First-principles data

Within SevenNet-l3i5 (machine-learned potential), orthorhombic NiCuAl (#63) (remark: doubtful: it relaxed to a cell whose proportions differ from the given one's by over 8%) is found to have a G_Hill of 40.94 GPa, an E_VRH of 112.6 GPa, a Hill-averaged Poisson ratio of 0.375, an isotropic aggregate V_P of 5.449 km s⁻¹, a transverse wave speed c_T in a polycrystalline solid of 2.438 km s⁻¹ and a Debye temperature from elastic wave velocities of 357.7 K. A film, in (0001) orientation, of Pt3Zn2 (thickness ≈ 11 Å, indexed as {111} in the underlying cubic cell, Rh substituted for the outermost Pt) was studied in WC, where its density of states N(E) averaged over approximately E_F ± 0.2 eV equals 0.919 states/eV per atom. Within HSEsol, a film, in (010) orientation, of V4Ni2P3 (~10 Å thick ({10-10} of the parent hexagonal lattice)) is found to have an E_vac − E_F of 4.16 eV. The (010) surface of TiPd (P21/m) (13.6 Å film) was studied in optB86b-vdW, where its density of states N(E) averaged over approximately E_F ± 0.2 eV equals 1.347 states/eV per atom. Within DFT-r2SCAN, a F atom occupying a N lattice site (FN) in hexagonal NbMoN2 (#194) (6.25% F doping) is found to have a lattice constant a of 2.909 Å, a lattice parameter c of 11.56 Å and a ΔV_atom/V_atom of 1.396 %. Within HISS+SOC, tetragonal Mg2RhAu (#123) is found to have a density of states N(E) averaged over approximately E_F ± 0.2 eV of 0.230 states/eV per atom and a mean carrier speed at the Fermi energy of 7.496 10⁵ m/s. Within DFT-PBEsol, an Ir atom occupying a Pb lattice site (IrPb) in B1 PbS (substituted fraction x = 1/16) (remark: doubtful: the moment doesn't fit the electron count, so bands are partly filled on this k-mesh) is found to have a M_tot per cell of 0.553 μ_B and a largest single-site spin moment (m_max) of 0.127 μ_B. A Ga atom occupying a Ge lattice site (GaGe) in hexagonal HfRh6Ge3P (#187) (substituted fraction x = 1/9) was studied in DFT-HSE06 (remark: doubtful: it includes the strain energy of another functional's geometry), where its substitution energy equals -0.03 eV.